According to rev-vdW-DF2, the band of the rock of CH3 bonded to N (mixed with the antisymmetric deformation of CH3 bonded to N; the highest in wavenumber of 4 such; one mode per cell) at the reacting site after the step SiMe3(NMe2) → SiMe3* + NMe2* on adsorbate-free α-quartz SiO2(0001) closed by ≡Si-O-Si≡ bridges (lateral cell size 1.4 nm²) (remark: not checked against measurements; the product may have lower forms) has an IR intensity per cell with the field normal to the surface of 21 km/mol.